DFT results

We ran MACE-MPA-0 (machine-learned potential) on orthorhombic Co₆Fe₅In [Immm] ((001) plane strained biaxially by -0.8%) and found that its strain energy is 1.913 meV per atom and its average in-plane stress (σ_xx + σ_yy)/2 (tensile > 0) is -3.190 GPa. When cubic AtBa₂NaO₆ [Fm-3m] (ε_[001] = -3.6%, uniaxial) is calculated with r2SCAN, the strain energy is 9.790 meV per atom and the uniaxial tensile stress (negative in compression) is -5.805 GPa. When orthorhombic B₄FeNi₇ [Cmm2] (+4.5% [001]/[010] shear strain) is calculated with PET-OMat-S (machine-learned potential), the strain energy is 5.146 meV per atom and the τ is 4.272 GPa. When tetragonal Si₂W₃ [P4/mbm] ((001) plane strained biaxially by -1%) is calculated with HSE06, the strain energy is 3.823 meV per atom and the average in-plane stress (σ_xx + σ_yy)/2 (tensile > 0) is -4.064 GPa. We ran PBEsol on trigonal BaGeO₆Os [P312] (+2.4% [1-100]/[11-20] shear strain) and found that its strain energy is 1.270 meV per atom and its τ is 1.190 GPa. When GaAlBi2 [Pmm2] (-3% biaxial strain in the (001) plane) is calculated with PBEsol (remark: doubtful), the strain energy is 11.64 meV per atom. When cubic AlFe₂Hf [Fm-3m] (ε_[110] = -2%, uniaxial) is calculated with SevenNet-0 (machine-learned potential), the strain energy is 3.004 meV per atom and the uniaxial tensile stress (negative in compression) is -3.385 GPa. When Co2SiGe [Cm] (+1.6% uniaxial strain along [001]) is calculated with MACE-MPA-0 (machine-learned potential), the strain energy is 2.267 meV per atom and the uniaxial tensile stress (negative in compression) is 3.552 GPa. When monoclinic CoSi₂Zr₂ [C2/m] (uniaxial [001] strain of +1.5%, laterally clamped) is calculated with SevenNet-0 (machine-learned potential), the strain energy is 2.478 meV per atom and the uniaxial tensile stress (negative in compression) is 3.235 GPa. We ran MACE-MPA-0 (machine-learned potential) on tetragonal AlIrO₄ [I4₁md] (ε_[110] = -2%, uniaxial) and found that its strain energy is 1.291 meV per atom and its uniaxial tensile stress (negative in compression) is -2.026 GPa. When monoclinic GeSn₃Te₄ [P2/c] (ε_[001] = -3%, uniaxial) is calculated with PBEsol, the strain energy is 4.231 meV per atom and the uniaxial tensile stress (negative in compression) is -1.572 GPa. We ran WC on SrCF [C2/m] (-4.5% biaxial strain in the (001) plane, other dimensions held) and found that its strain energy is 35.57 meV per atom and its average in-plane stress (σ_xx + σ_yy)/2 (tensile > 0) is -8.061 GPa. When rock-salt cadmium oxide (uniaxial [001] strain of -4.5%, laterally clamped) is calculated with r2SCAN, the strain energy is 21.85 meV per atom and the uniaxial tensile stress (negative in compression) is -13.07 GPa. We ran Stillinger-Weber (force field) on monoclinic Cd₃Hg₂Te₆Zn [Cm] ((001) plane strained biaxially by +3%) and found that its strain energy is 13.59 meV per atom and its average in-plane stress (σ_xx + σ_yy)/2 (tensile > 0) is 2.163 GPa. When orthorhombic Mo₂ReTe₈V [Imm2] ((010) plane strained biaxially by -1%) is calculated with r2SCAN+rVV10, the strain energy is 2.535 meV per atom and the average in-plane stress (σ_xx + σ_yy)/2 (tensile > 0) is -1.564 GPa. When rhombohedral Ag₂CaLi₂P₂ [R-3m] ((10-10) plane strained biaxially by -1.6%) is calculated with PET-MAD-S 1.6 (machine-learned potential), the strain energy is 3.225 meV per atom and the average in-plane stress (σ_xx + σ_yy)/2 (tensile > 0) is -1.857 GPa. We ran PBEsol on cubic CoCr₃ [Pm-3n] (uniaxial [001] strain of +1.6%, laterally clamped) and found that its strain energy is 4.036 meV per atom and its uniaxial tensile stress (negative in compression) is 7.611 GPa. We ran PET-OMat-S (machine-learned potential) on orthorhombic lutetium sulfide (Lu₂S₃) [Pnma] (ε_[001] = -1%, uniaxial) and found that its strain energy is 0.474 meV per atom and its uniaxial tensile stress (negative in compression) is -0.755 GPa. We ran PET-OMAD-S (machine-learned potential) on orthorhombic AlGa₄N₈ScY₂ [Amm2] (ε_[001] = -1%, uniaxial) and found that its strain energy is 0.342 meV per atom and its uniaxial tensile stress (negative in compression) is -0.803 GPa. When triclinic silica (SiO₂) [P1] (ε_[100] = +1%, uniaxial) is calculated with PET-OMat-S+D3(BJ) (machine-learned potential), the strain energy is 0.546 meV per atom and the uniaxial tensile stress (negative in compression) is 1.042 GPa. When monoclinic Hf₃N₈Si₃ [C2] ((001) plane strained biaxially by +1%) is calculated with PBEsol, the strain energy is 2.332 meV per atom and the average in-plane stress (σ_xx + σ_yy)/2 (tensile > 0) is 3.358 GPa. When tetragonal sodium lanthanum titanate (NaLaTi₂O₆) [P4/mmm] ((100) plane strained biaxially by +2%) is calculated with PET-OMAD-S (machine-learned potential), the strain energy is 9.901 meV per atom and the average in-plane stress (σ_xx + σ_yy)/2 (tensile > 0) is 6.663 GPa. We ran r2SCAN+D3(BJ) on monoclinic Hf₂Se₆Ti [C2/m] (uniaxial [010] strain of +1%, laterally clamped) and found that its strain energy is 0.829 meV per atom and its uniaxial tensile stress (negative in compression) is 1.248 GPa. When orthorhombic tungsten disilicide (WSi₂) [Pnma] ((001) plane strained biaxially by +1.6%) is calculated with PET-OMat-S (machine-learned potential), the strain energy is 8.817 meV per atom and the average in-plane stress (σ_xx + σ_yy)/2 (tensile > 0) is 5.946 GPa. When LaTaN2O [Fmmm] (+1.5% uniaxial strain along [100]) is calculated with SevenNet-l3i5 (machine-learned potential), the strain energy is 2.645 meV per atom and the uniaxial tensile stress (negative in compression) is 4.216 GPa. We ran SevenNet-l3i5 (machine-learned potential) on VCoGe2 [P4/nmm] (-1% biaxial strain in the (001) plane) and found that its strain energy is 2.024 meV per atom and its average in-plane stress (σ_xx + σ_yy)/2 (tensile > 0) is -2.355 GPa. When monoclinic Ge₃Mo₂Si₃Ti [C2] (ε_[010] = +1.2%, uniaxial) is calculated with PET-OMAD-S (machine-learned potential), the strain energy is 1.669 meV per atom and the uniaxial tensile stress (negative in compression) is 3.088 GPa. When rhombohedral Mg₃Se₂SnTe₂ [R3m] ((11-20) plane strained biaxially by +1.2%) is calculated with PBEsol, the strain energy is 2.154 meV per atom and the average in-plane stress (σ_xx + σ_yy)/2 (tensile > 0) is 1.168 GPa. We ran r2SCAN on tetragonal AlAuCuInTe₄ [I-4] ((110) plane strained biaxially by +1.6%) and found that its strain energy is 4.397 meV per atom and its average in-plane stress (σ_xx + σ_yy)/2 (tensile > 0) is 1.446 GPa. We ran BEEF-vdW on UCdO4 [Cmmm] (+0.8% uniaxial strain along [001]) and found that its strain energy is 0.648 meV per atom and its uniaxial tensile stress (negative in compression) is 1.763 GPa. When monoclinic CuS₃SnY [P2₁/m] ((001) plane strained biaxially by +1.5%) is calculated with PBEsol, the strain energy is 2.328 meV per atom and the average in-plane stress (σ_xx + σ_yy)/2 (tensile > 0) is 1.175 GPa. When rhombohedral Cd₂Hg₃S₅ [R3m] (uniaxial [1-100] strain of +2.4%, laterally clamped) is calculated with PBEsol, the strain energy is 3.645 meV per atom and the uniaxial tensile stress (negative in compression) is 2.087 GPa.